1. low-density amorphous InGaZnO₄ (4.75 g/cm³), O atom (bonded to 2 In and 1 Ga; 2.73 Å from the defect) at an O vacancy holding two H (charge 0; as two H on metals; the missing O was bonded to 1 In, 1 Ga and 1 Zn; nearest metals Ga at 2.0 Å, Zn at 2.2 Å, In at 2.2 Å, Ga at 3.0 Å and Zn at 3.7 Å): r2SCAN meta-GGA (remark: not checked against measurements; a learned potential made the glass; with the core hole its sign may differ) initial-state O 1s binding energy relative to the average for oxygen in the defect-free film -0.07 eV, initial-state O 1s core-level binding energy shift relative to the same atom in the defect-free structure 0.04 eV